Simulation summary

HSE06 run on Sr3GeAs4 [Pnma] finished: calculated energy band gap = 1.19 eV
r²SCAN run on Ti5NbNi4 [P4/mmm] finished: reflectance at 450 nm = 49 %, reflectance at 550 nm = 47 %, reflectance at 633 nm = 54 %, reflectance at 650 nm = 54 %